{"compound": "Co₂Ge₄Pt", "space_group": "R3̄m", "method": "r2SCAN+rVV10", "formation energy [eV atom⁻¹]": -0.2}
{"compound": "HgPbS", "space_group": "P3m1", "method": "r2SCAN+rVV10", "formation energy [eV atom⁻¹]": -0.3}
{"compound": "Au₈NbW", "space_group": "P4/m", "method": "TM", "formation energy [eV atom⁻¹]": 0.2}
{"compound": "Mn₂Sc", "space_group": "Fd3̄m", "method": "MACE-MPA-0 (machine-learned potential)", "formation energy [eV atom⁻¹]": -0.2}
{"compound": "Rh7Cd", "space_group": "Fm-3m", "method": "HSE", "remark": "doubtful: it includes the strain energy of another functional's geometry", "formation energy [eV atom⁻¹]": 0.0}
{"compound": "AsB₃GaN₃", "space_group": "P3m1", "method": "MS2", "remark": "doubtful: it includes the strain energy of another functional's geometry", "formation energy [eV atom⁻¹]": -0.1}
{"compound": "YSi2", "space_group": "Fm-3m", "method": "HSE", "formation energy [eV atom⁻¹]": 0.3}
{"compound": "AgGa₂Pt₂Sc", "space_group": "P3̄m1", "method": "r²SCAN", "formation energy [eV atom⁻¹]": -0.8}